Simulation summary

Formula, Symmetry, Case, Theory, "Near-Fermi-level density of states (DOS, window half-width ≈ 0.2 eV) [states/eV per atom]"
FeNiB2, P21/m, -, r²SCAN, 0.322
Pb4SiC3, P3m1, pressure: 6 GPa, DFT-LDA, 0.250